When amorphous indium magnesium oxide (In:Mg = 5:1 in atomic ratio) with interstitial hydrogen (q = -1, d(H–In) = 1.95 Å, 2.02 Å, d_min(H···O) = 2.43 Å) is calculated with DFT-r2SCAN (remark: a learned potential made the glass; this method's wavenumbers just missed their lab check), the highest-frequency H vibrational mode (harmonic) is 1270 cm-1 and the net Bader charge of H is -0.48 e.
We ran DFT-r2SCAN on H_O (one H on an O site) in amorphous In-Sn-Zn oxide with In:Sn:Zn = 1:1:1 (q = +1, d(H–In) = 1.87 Å, 1.99 Å, d_min(H···O) = 2.58 Å) (remark: a learned potential made the glass; this method's wavenumbers just missed their lab check) and found that its highest-frequency H vibrational mode (harmonic) is 1474 cm-1 and its net Bader charge of H is -0.48 e.
We ran DFT-r2SCAN on amorphous indium tin oxide (In:Sn = 5:1 in atomic ratio) with interstitial hydrogen (defect charge -1, H bridging Sn and In at 1.79 and 1.95 Å respectively, H to nearest O 2.40 Å) (remark: a learned potential made the glass; this method's wavenumbers just missed their lab check) and found that its highest-frequency H vibrational mode (harmonic) is 1728 cm-1 and its net Bader charge of H is -0.45 e.